DFT results

amorphous Al59Si33Sr8 oxide was studied in r2SCAN+rVV10 (remark: a learned potential made the glass; this method failed its lab check; its conductivities tend to be low), where its Allen-Feldman thermal conductivity (600 K) equals 1.30 W/(m K).
Within r2SCAN+rVV10, amorphous Si32As24Se44 (remark: a learned potential made the glass; this method failed its lab check; its conductivities tend to be low) is found to have a Allen-Feldman thermal conductivity (100 K) of 0.135 W/(m K), a Allen-Feldman thermal conductivity (150 K) of 0.148 W/(m K), a Allen-Feldman thermal conductivity (200 K) of 0.156 W/(m K), a Allen-Feldman thermal conductivity (250 K) of 0.161 W/(m K), a Allen-Feldman thermal conductivity (400 K) of 0.167 W/(m K) and a Allen-Feldman thermal conductivity (500 K) of 0.169 W/(m K).
Te-Ge-As-Sb glass (24 at.% Ge, 10 at.% As and 8 at.% Sb, balance Te) was studied in r2SCAN+rVV10 (remark: a learned potential made the glass; this method failed its lab check; its conductivities tend to be low), where its Allen-Feldman thermal conductivity (600 K) equals 0.139 W/(m K).
Ta-Ti-Nb-Te-O glass (cation ratio Ta:Ti:Nb:Te = 52:21:7:20) was studied in r2SCAN+rVV10 (remark: a learned potential made the glass; this method failed its lab check; its conductivities tend to be low), where its Allen-Feldman thermal conductivity (600 K) equals 0.811 W/(m K).